Computed values

CdHgTe2 in No. 156, point defect V_Cd×, 36-atom cell, from the pure elements; DFT (r2SCAN); E_form 2.51 eV
cubic CdSe in No. 216; DFT (PBEsol); computed energy band gap 0.45 eV; vs observed: band gap 1.7 eV (sphalerite, 300 K, direct)